We ran DFT (LDA) on AlGaSe₂Te (#160) (at 8 GPa) and found that its calculated E_g is 0.00 eV.

We ran DFT (r2SCAN) on NpB₂ (#191) (remark: doubtful) and found that its second-order elastic constant C44 is 206.1 GPa, its polycrystalline Poisson's ratio ν (Hill average) is 0.053, its polycrystalline P-wave velocity is 5.478 km s⁻¹, its polycrystalline transverse sound velocity is 3.764 km s⁻¹ and its elastic Debye temperature θ_D is 540.3 K.